Computed values

We ran optB86b-vdW on hexagonal intermetallic BaSrAg8Zn2 (P-6m2, No. 187) (remark: doubtful: it includes the strain energy of another functional's geometry) and found that its energy of mixing from SrAg4Zn and BaAg4Zn in the P-6m2 structure is -0.282 meV/atom.